| compound | system | theory | remark | quadrupole coupling C_Q of ¹⁷O [MHz] |
|---|---|---|---|---|
| amorphous InGaZnO4 of low density (4.75 g/cm³) | O atom (bonded to 2 Ga and 1 Zn; 3.71 Å from the defect) at interstitial H (charge -1; as H on metal; nearest metals In at 1.7 Å, In at 3.0 Å, Ga at 3.2 Å, In at 3.3 Å and Zn at 3.6 Å) | HSE06 on r²SCAN geometries | such values missed their lab check; a learned potential made the glass; usually not the lowest form at this charge; the sign means little, as η is near 1 | 4.39 |